{"compound": "SnTeSe4", "space_group": "C2/m", "method": "DFT-LDA", "remark": "doubtful: it relaxed to a cell whose proportions differ from the given one's by over 8%; without LO-TO splitting", "ω_max(Γ) [cm-1]": 224}
{"compound": "Mg2HgO3", "space_group": "P2/m", "method": "MACE-MPA-0 (machine-learned potential)", "remark": "without LO-TO splitting", "ω_max(Γ) [cm-1]": 552}